Simulation summary

formula; symmetry; method; result
D024 HfPt3; P63/mmc; DFT-r2SCAN; total magnetic moment per atom 0.00 μB per atom
Mg7 Mn6 Ni1 O14; R-3; r²SCAN+U; V/N 10.0 Å³ per atom
Ge1 S7 V2; P1; r²SCAN+rVV10; "calculated density 3.23 g/cm3; formation energy with respect to competing phases 27 meV per atom; atomization energy per atom 4.28 eV per atom"
Cu1 F2 Mn1 O4 Sb1; Pna2₁; r²SCAN+U; "largest atomic magnetic moment 3.42 μB; magnetization 0.00 T; energy by which FM order is favored over the best competing order -1 meV per magnetic atom"